| Crystal | Space group | Case | Method | Result |
|---|---|---|---|---|
| InB2 | P6/mmm | - | HSE | elastic constant C33 190.6 GPa; elastic constant C44 15.68 GPa; Poisson's ratio (Hill average) 0.315; longitudinal speed of sound in a polycrystal 5.723 km/s; transverse speed of sound in a polycrystal 2.976 km/s; elastic Debye temperature 439.0 K |
| TaNbS4 | P-3m1, trigonal | 1 + 1 superlattice | HSE06+D3(BJ) | elastic constant C33 78.18 GPa; elastic constant C44 29.47 GPa; Poisson's ratio (Hill average) 0.176 |
| ZrWSe4 | R3m, rhombohedral | 1 + 1 superlattice | r²SCAN+rVV10 | elastic constant C33 43.63 GPa; elastic constant C44 11.03 GPa; Poisson's ratio (Hill average) 0.268 |
| SrGeN | P4/nmm, tetragonal | - | HSE | elastic constant C33 243.4 GPa; elastic constant C44 19.26 GPa; highest zone-centre vibration of the computed cell 752.5 cm⁻¹; Poisson's ratio (Hill average) 0.305; longitudinal speed of sound in a polycrystal 4.624 km/s; transverse speed of sound in a polycrystal 2.448 km/s |
| B4 MgS | - | - | BLYP+U | elastic constant C33 84.92 GPa; elastic constant C44 20.46 GPa; Poisson's ratio (Hill average) 0.313; longitudinal speed of sound in a polycrystal 6.427 km/s; transverse speed of sound in a polycrystal 3.353 km/s; elastic Debye temperature 388.6 K |